Simulation summary

We ran a hydrogen-like model (on r2SCAN's band mass) on interstitial Al in GeSi3 [P-4m2] (remark: a hydrogen-like estimate) and found that its defect's donor level by HSE06, below the conduction-band bottom is 0.03 eV and its defect's deepest level by HSE06, from the nearer band edge is 0.03 eV.

When double perovskite Sr2LaBiO6 is calculated with r2SCAN+rVV10, the theoretical band gap is 2.54 eV.

We ran r2SCAN on rhombohedral La3 O6 Rh1 [R-3] and found that its density is 6.60 g/cm³, its energy above competing phases is 61 meV/atom and its cohesive energy is 6.39 eV/atom.

We ran r2SCAN+rVV10 on orthorhombic Cu1 Rb1 Te3 Th1 [Cmcm] and found that its mean electron effective mass is 0.80 m_e.